Calculated properties

With rev-vdW-DF2//r2SCAN+rVV10, we obtain for 0.8 O per nm² adsorbed on Ge(100)-(2×1) with both atoms of every dimer singly capped by Cl (periodic surface cell, 1.28 nm² in area) (remark: a rebuilt layer, which a real surface needn't reach; r2SCAN+rVV10 missed its lab check on level shifts) a shift of the vacuum level from the unmodified surface (against the potential deep in the slab) of 0.06 eV.